First-principles data

Q: What does DFT-LDA give for C15 CaAl2 (Fd-3m, #227) (+3% biaxial strain in the (001) plane)?
A: The computed E_gap is 0.00 eV.

Q: What does DFT (PBEsol) give for Pb2SnTiO6 (P21/c, #14) (+3% biaxial strain in the (001) plane, other dimensions held)?
A: The computed E_gap is 1.54 eV.

Q: What does HSE06 hybrid DFT give for Pb2Sn2Se3S (I4/mmm, #139)?
A: The computed E_gap is 0.00 eV.

Q: What does r2SCAN meta-GGA give for LaCu2 (P6/mmm, #191)?
A: The D(E) averaged from about 0.2 eV below to about 0.2 eV above EF is 0.597 states/eV per atom and the avg. Fermi velocity vF is 5.623 10⁵ m/s.